formula & symmetry & case & method & result \\
\hline
orthorhombic PbCsPS$_4$ & Pnma, No. 62 & - & PBEsol & calculated E$_g$^dir 2.33 eV \\
triclinic Li$_8$Sb$_2$O$_9$ & P$\bar{1}$, No. 2 & spin polarization neglected & r2SCAN & calculated bandgap 3.79 eV \\
triclinic Fe$_3$Mn$_3$Bi$_5$O$_{18}$ & P1, No. 1 & - & r2SCAN+U & ferromagnetic stabilization energy at fixed geometry -2.4 meV per magnetic atom; change in E$_{AFM}$ − E$_{FM}$ per 1% volume expansion 0.49 meV per magnetic atom; excess volume ΔV/V of the FM configuration over the antiparallel configuration 0.10 %; ratio of local moment magnitudes in the ferromagnetic state to those in the antiferromagnetic state 1.01; magnitude of the change in the energy difference between parallel and antiparallel spin configurations on 1% volume expansion 0.49 meV per magnetic atom; magnitude of the volume change needed to make the two magnetic orders degenerate 1.5 % \\
rhombohedral PdRh$_3$Si$_4$ & R3, No. 146 & - & r2SCAN & density 8.38 g/cc; signed distance to the hull of all other phases (positive above) 83 meV/atom; cohesive energy 5.57 eV atom⁻¹; Fermi-level density of states 0.32 per eV per atom \\
cryolite-type sodium hexafluoronickelate(III) & - & - & r2SCAN+U & density 3.38 g/cc; signed distance to the hull of all other phases (positive above) -18 meV/atom \\
ZrMoBr2Cl6 & P2 & - & r2SCAN+U+rVV10 & density 3.35 g/cc \\
NaReSiN4 & I-4 & - & PBE & formation energy -0.40 eV atom⁻¹ \\
rhombohedral Bi$_2$TeCl & R$\bar{3}$m, No. 166 & - & r2SCAN+rVV10 & average volume per atom 34.1 Å³ per atom \\
SrGeF6 & Pna21 & - & r2SCAN & density 4.07 g/cc; cohesive energy 4.67 eV atom⁻¹ \\
orthorhombic VNaN$_2$ & Pna2$_1$, No. 33 & - & r2SCAN & total magnetic moment per atom 0.00 μ_B/atom \\
Cs2NaLuCl6 & P-3m1 & - & G₀W₀@r2SCAN (with r2SCAN's spin-orbit coupling added) & minimum vertical band gap from one-shot GW with spin-orbit coupling 8.51 eV; calculated ΔE$_g$ (direct minus fundamental, SOC-corrected G0W0) 0.07 eV \\
tetragonal VLaSrO$_4$ & I4mm, No. 107 & - & r2SCAN & calculated bandgap 0.00 eV \\